{"formula": "rhombohedral BiAlO3(11-20)/monoclinic Ta2O5(100) heterojunction", "xc": "r2SCAN+rVV10 with HSE06 band edges", "conduction offset (film less substrate) [eV]": -0.49}